DFT results

non-crystalline silicon oxycarbide containing 9 atom % C but no H (simulation cell Si42C10O64), reaction Si-C + NH3 → Si-NH2 + H-C of one molecule with one Si-C bond, at one 2.05 Å bond picked for a low transition state, with the attacked Si bonded to 2 O and 2 C, and the leaving C to 4 Si at angles of 100°, 101° and 113° to the bond, at the transition state; r2SCAN+rVV10 (remark: the glass is a bond-switching model); q_Bader(attacked Si): 3.08 e; net Bader charge on the departing C: -2.59 e; q_Bader(N of the molecule): -1.54 e; AIM charge on the hydrogen atom being transferred: 0.40 e
hydrogenated amorphous silicon carbonitride (a-SiCN:H, 39 at.% H, Si36N22C28H54 cell), reaction Si-H + H2S → Si-SH + H2 of one molecule with one Si-H bond, at one 1.5 Å bond picked for a low product, with the attacked Si bonded to 1 H, 1 N and 2 C, and the leaving H to 1 Si, in the product; r2SCAN+rVV10 (remark: the glass is a bond-switching model); q_Bader(attacked Si): 2.82 e; q_Bader(S of the molecule): -0.72 e
a-SiO2 (normal density, bond-switching model), reaction Si-O + HF → Si-F + H-O of one molecule with one Si-O bond, at one 1.64 Å bond picked for a low product, with the attacked Si bonded to 4 O, and the leaving O to 2 Si at an angle of 143° to the bond, in the product; r2SCAN+rVV10 (remark: the glass is a bond-switching model); q_Bader(attacked Si): 3.26 e; net Bader charge on the departing O: -1.49 e; q_Bader(F of the molecule): -0.85 e; AIM charge on the hydrogen atom being transferred: 0.69 e
porous organosilicate glass (SiCOH) with a CH3:Si ratio of 2:3 (Si27C18O45H54 model), reaction Si-O + HF → Si-F + H-O of one molecule with one Si-O bond, at one 1.64 Å bond picked for a low transition state, with the attacked Si bonded to 3 O and 1 C, and the leaving O to 2 Si at an angle of 128° to the bond, before the molecule comes; r2SCAN+rVV10 (remark: the glass is a bond-switching model); q_Bader(attacked Si): 3.14 e; net Bader charge on the departing O: -1.64 e